{"formula": "MoP2O8", "sg": "P2_12_12", "xc": "r²SCAN+rVV10", "mean Mo Bader volume [Å3]": 9.4, "mean P Bader volume [Å3]": 2.7, "mean O Bader volume [Å3]": 15.2}
{"formula": "Ni2PtAl", "sg": "P4/mmm", "xc": "r²SCAN", "mean Ni Bader volume [Å3]": 11.8, "mean Pt Bader volume [Å3]": 20.5, "mean Al Bader volume [Å3]": 5.1}
{"formula": "K6CaCl8", "sg": "Fm-3m", "xc": "r²SCAN+rVV10", "mean K Bader volume [Å3]": 21.3, "mean Ca Bader volume [Å3]": 13.1, "mean Cl Bader volume [Å3]": 37.1}
{"formula": "BaTaO3", "sg": "Pm-3m", "xc": "r²SCAN", "mean Ba Bader volume [Å3]": 21.1, "mean Ta Bader volume [Å3]": 10.1, "mean O Bader volume [Å3]": 12.4}
{"formula": "AlSbSeCl4", "sg": "I-4", "xc": "r²SCAN+rVV10", "mean Al Bader volume [Å3]": 4.6, "mean Sb Bader volume [Å3]": 22.5, "mean Se Bader volume [Å3]": 31.3, "mean Cl Bader volume [Å3]": 32.6}
{"formula": "Ti5Ni4Ru", "sg": "P4/mmm", "xc": "r²SCAN", "mean Ti Bader volume [Å3]": 9.9, "mean Ni Bader volume [Å3]": 16.6, "mean Ru Bader volume [Å3]": 19.6}
{"formula": "CaAu4Al", "sg": "Cmcm", "xc": "r²SCAN", "mean Ca Bader volume [Å3]": 13.0, "mean Au Bader volume [Å3]": 24.2, "mean Al Bader volume [Å3]": 6.9}
{"formula": "TlBiW2O8", "sg": "C2/c", "xc": "r²SCAN", "mean Tl Bader volume [Å3]": 26.2, "mean Bi Bader volume [Å3]": 16.6, "mean W Bader volume [Å3]": 9.2, "mean O Bader volume [Å3]": 13.3}
{"formula": "Ti10Sn6B", "sg": "P-31m", "xc": "r²SCAN", "mean Ti Bader volume [Å3]": 12.3, "mean Sn Bader volume [Å3]": 27.7, "mean B Bader volume [Å3]": 16.6}
{"formula": "ZrZn4", "sg": "Fm-3m", "xc": "r²SCAN", "mean Zr Bader volume [Å3]": 15.3, "mean Zn Bader volume [Å3]": 15.6}
{"formula": "YbZn11", "sg": "I4_1/amd", "xc": "r²SCAN", "mean Yb Bader volume [Å3]": 17.2, "mean Zn Bader volume [Å3]": 15.1}
{"formula": "Ge2MoF8", "sg": "P-1", "xc": "r²SCAN+U+rVV10", "mean Ge Bader volume [Å3]": 17.1, "mean Mo Bader volume [Å3]": 10.5, "mean F Bader volume [Å3]": 13.9}
{"formula": "orthorhombic SiS2", "sg": "Ibam", "xc": "r²SCAN+rVV10", "mean Si Bader volume [Å3]": 5.7, "mean S Bader volume [Å3]": 33.6}
{"formula": "Co2NiPd", "sg": "P4/nmm", "xc": "r²SCAN", "mean Co Bader volume [Å3]": 10.8, "mean Ni Bader volume [Å3]": 11.4, "mean Pd Bader volume [Å3]": 14.5}
{"formula": "Cu3Ni4ZrO12", "sg": "Im-3", "xc": "r²SCAN+U", "mean Cu Bader volume [Å3]": 9.2, "mean Ni Bader volume [Å3]": 7.0, "mean Zr Bader volume [Å3]": 10.2, "mean O Bader volume [Å3]": 9.8}
{"formula": "Ti2Co3In", "sg": "P4/mmm", "xc": "r²SCAN", "mean Ti Bader volume [Å3]": 9.7, "mean Co Bader volume [Å3]": 15.6, "mean In Bader volume [Å3]": 17.6}